First-principles data

Formula; Space group; Theory; Remark; Average altermagnetic splitting ⟨ΔE⟩ from HSE06 [eV]
CuMn₂F₆; #14; a study of an altermagnet's splitting in HSE06 (with r²SCAN's k-mesh correction); -; 0.064
V₂(PO₄)F; #141; a test of r²SCAN's magnetic order (no splitting calculated); -; 0.000
KTiCl₃; #12; a test of r²SCAN+U+rVV10's magnetic order (no splitting calculated); -; 0.000
CuNiO(SO4); C2/m; a test of r²SCAN+U's magnetic order (no splitting calculated); -; 0.000
LiPdF₃; #161; HSE06; -; 0.015
NaCr2O5; C2/c; a test of r²SCAN+U's magnetic order (no splitting calculated); -; 0.000
MnFe₂Sb₃O₁₂; #109; a test of r²SCAN+U's magnetic order (no splitting calculated); -; 0.000
FeSbO₄; #109; a study of an altermagnet's splitting in HSE06 (with r²SCAN+rVV10's k-mesh correction); from a coarse k-mesh; 0.174